{"formula": "PtPdCo2Si4", "sg": "Pm", "xc": "PET-OMat-S (machine-learned potential)", "lowest zone-center optical phonon frequency (negative if imaginary) [1/cm]": 101.8}
{"formula": "ZrV4N5", "sg": "Immm", "xc": "GFN1-xTB (tight binding)", "remark": "doubtful: it relaxed to a cell whose proportions differ from the given one's by over 8%", "lowest zone-center optical phonon frequency (negative if imaginary) [1/cm]": -60.54}
{"formula": "β-PbF2", "xc": "GGA-PBE", "remark": "doubtful", "lowest zone-center optical phonon frequency (negative if imaginary) [1/cm]": 111.7}
{"formula": "fluorite TiO2", "xc": "GGA-PBE", "lowest zone-center optical phonon frequency (negative if imaginary) [1/cm]": -62.80}
{"formula": "AgAlO2", "sg": "R-3m", "xc": "GGA-PBEsol", "lowest zone-center optical phonon frequency (negative if imaginary) [1/cm]": -68.32}
{"formula": "CuSe", "case": "sheet, on the lattice of FeSe", "xc": "SevenNet-l3i5 (machine-learned potential)", "lowest zone-center optical phonon frequency (negative if imaginary) [1/cm]": 97.48}
{"formula": "Ge2BiSbSe5", "sg": "Cm", "xc": "PET-OMat-S (machine-learned potential)", "lowest zone-center optical phonon frequency (negative if imaginary) [1/cm]": -67.61}
{"formula": "GeSi7", "sg": "Cm", "case": "at 1.5 GPa", "xc": "GFN1-xTB (tight binding)", "lowest zone-center optical phonon frequency (negative if imaginary) [1/cm]": 78.91}